Calculated properties

chalcopyrite AgGaSe$_{2}$ (element: Ag) was studied in r2SCAN, harmonic, where its root-mean-square displacement of Ag along one axis at 298 K by r2SCAN equals 0.182 Å.